Cs2AlGaH4 in Pm by MACE-MPA-0 (machine-learned potential) => ΔE_mix vs. Cmcm CsAlH2 and Cmcm CsGaH2 -4.841 meV atom⁻¹